Simulation summary

Q: What does WC give for monoclinic Li₂Nb₂SeS₅ [Cm]?
A: The calculated band gap is 0.00 eV.

Task: estimate the HSE06 result for monoclinic Lu₂Bi₄O₉ [C2] (on the lattice of La2Bi4O9).
Answer: calculated band gap 2.53 eV

Q: What does vdW-DF-cx give for orthorhombic Ag₃SCl₂ [Immm]?
A: The calculated band gap is 0.00 eV.

Task: estimate the PBEsol result for trigonal CdBi₂ [P3̄m1].
Answer: calculated band gap 0.00 eV